{"compound": "clean (2×2)-reconstructed GaAs(111)A surface", "system": "neutral Be atom on Ga's site, cell cross-section 1.66 nm² parallel to the surface", "method": "HSE06-D3(BJ)//r2SCAN+rVV10", "remark": "r2SCAN+rVV10 missed its lab check; a carrier lies partly on the slab's underside; its electronic state is in doubt", "segregation energy from the fifth atomic layer to the top atomic layer (negative if favourable) [eV]": 0.10, "segregation energy from the fifth atomic layer to the third atomic layer (negative if favourable) [eV]": -0.04}